{"compound": "TiNb3Al2C2", "space_group": "P-3m1", "system": "+1% biaxial strain in the (0001) plane", "method": "optB88-vdW", "DOS within ~0.4 eV of EF [states/eV per atom]": 0.394}
{"compound": "anatase hafnium(IV) oxide", "space_group": "I4_1/amd", "method": "GGA-PBEsol", "D_calc [g/cc]": 8.468, "avg. NN distance rNN [Å]": 2.047, "c [Å]": 10.49, "mean Hf-site bond distance (CN = 6) [Å]": 2.071, "experiment": "HfO2 (tetragonal, P42/nmc): density 10.1 g/cm³"}
{"compound": "ordered Si0.5Sn0.5", "space_group": "Pm-3m", "method": "WC", "theoretical band gap [eV]": 0.00}
{"compound": "MgO6Sn5", "space_group": "P4mm", "system": "biaxial ε∥ = +0.75%, (001) plane", "method": "r²SCAN+D3(BJ)", "electron band mass [m_e]": 0.37}
{"compound": "Hf2O6PbSr", "space_group": "Pmm2", "method": "MACE-MPA-0 (machine-learned potential)", "lowest zone-center optical phonon frequency (negative if imaginary) [cm^-1]": 38.18}
{"compound": "AlCNbTi", "space_group": "P-6m2", "system": "P-6m2 chemical order, 0% hetero-pairs", "method": "GGA-PBE", "remark": "doubtful: it includes the strain energy of another functional's geometry", "total-energy difference E − E(ordered P-3m1) [meV per atom]": 2.540}
{"compound": "Al2LuO6Sc", "space_group": "Pmma", "system": "at a pressure of 4 GPa", "method": "GGA-PBE", "electron band mass [m_e]": 1.54}
{"compound": "O15Pb5SnV4", "space_group": "Cm", "method": "PBE+U", "atomic volume [Å3/atom]": 14.8}
{"compound": "ordered SrHf0.5Ti0.5O3", "space_group": "I4/m", "system": "biaxial ε∥ = -1.5%, (001) plane", "method": "GGA-PBEsol", "atomic volume [Å3/atom]": 12.4}
{"compound": "GeTa", "space_group": "F-43m", "method": "GGA-PBE", "DOS within ~0.2 eV of EF [states/eV per atom]": 0.857, "average Fermi velocity [10⁵ m/s]": 3.647}
{"compound": "MoN2Zr", "space_group": "P-3m1", "method": "GGA-PBEsol", "remark": "without LO-TO splitting", "highest-frequency Γ mode without LO–TO splitting [cm^-1]": 572}
{"compound": "CdCl2-type cobaltous chloride", "method": "rev-vdW-DF2", "lowest zone-center optical phonon frequency (negative if imaginary) [cm^-1]": 158.3}
{"compound": "PtNiSi4", "space_group": "R-3m", "system": "at 2.5 GPa", "method": "GGA-PBE", "DOS within ~0.2 eV of EF [states/eV per atom]": 0.323}
{"compound": "ordered Ba1.5Sr0.5MnO3", "space_group": "Cc", "method": "r²SCAN", "net magnetization [μB per atom]": 0.00}
{"compound": "TaPBr", "system": "sheet", "method": "rVV10", "DOS within ~0.2 eV of EF [states/eV per atom]": 0.895}
{"compound": "Ga4Al2P3As3", "space_group": "P3m1", "system": "+1% uniaxial strain along [11-20]", "method": "GGA-PBEsol", "electron band mass [m_e]": 0.12}
{"compound": "Mg2PdPt", "space_group": "Fm-3m", "system": "under uniaxial strain of -0.5% in the [111] direction", "method": "GGA-PBE", "theoretical band gap [eV]": 0.00}
{"compound": "ordered Sn0.5Si0.5O2", "space_group": "F-43m", "system": "at a pressure of 1.5 GPa", "method": "rigid-ion Morse (force field)", "atomic volume [Å3/atom]": 22.2}
{"compound": "ordered ZnS0.5Te0.5", "space_group": "P3m1", "system": "biaxial ε∥ = -1.5%, (11-20) plane", "method": "DFT-LDA", "remark": "without LO-TO splitting", "highest-frequency Γ mode without LO–TO splitting [cm^-1]": 323}
{"compound": "B2 AlRu", "space_group": "Pm-3m", "system": "under uniaxial strain of -3% in the [111] direction", "method": "GGA-PBEsol", "DOS within ~0.2 eV of EF [states/eV per atom]": 0.754, "average Fermi velocity [10⁵ m/s]": 5.775, "elastic strain energy [meV per atom]": 14.36, "uniaxial stress (+ tensile, − compressive) [GPa]": -12.00}
{"compound": "Al3NdNiPd", "space_group": "P6_3/mmc", "system": "under biaxial strain of -1.5% in the (0001) plane, other dimensions fixed", "method": "GGA-PBEsol", "largest local spin magnetic moment μ_spin [Bohr magnetons]": 2.992, "avg. in-plane stress (+ = tension) [GPa]": -3.976}
{"compound": "ordered Mg2Ge0.5Si0.5O4", "space_group": "F-43m", "system": "using the Mg4PbSiO8 cell parameters", "method": "GGA-PBE", "orientationally averaged electronic relative permittivity εr,∞": 3.328, "directionally averaged long-wavelength refractive index": 1.824, "birefringence Δn (ne − no)": 0.000}
{"compound": "PtCo", "space_group": "C2/m", "method": "MACE-MPA-0 (machine-learned potential)", "K0 [GPa]": 236}
{"compound": "ordered Mg0.5Zn0.5O", "space_group": "P3m1", "system": "biaxial ε∥ = +1%, (11-20) plane", "method": "DFT-LDA", "lowest zone-center optical phonon frequency (negative if imaginary) [cm^-1]": 124.3}